Calculated properties

Formula & Case & Theory & Remark & ¹⁷O quadrupole coupling constant (C_Q) [MHz] \\
\hline
amorphous In-Ga oxide (In:Ga = 1:1) & O atom (bonded to 2 In and 2 Ga at 1.97 to 2.28 Å), defect-free, quenched sample 7 & HSE06 on r2SCAN geometries & such values missed their lab check; a learned potential made the glass & -3.61 \\